Computed values

1. MoPdRh7 (Imm2, no. 44): r2SCAN average distance between Rh and its 12 nearest neighbours 2.706 angstrom
2. Fe2Rh4Pt3 (C2/m): PBEsol (remark: not the ground state) average distance between Rh and its 12 nearest neighbours 2.682 angstrom
3. Ir3Rh3Co10 (C2, no. 5): r2SCAN average distance between Rh and its 12 nearest neighbours 2.622 angstrom, average distance between Ir and its 12 nearest neighbours 2.600 angstrom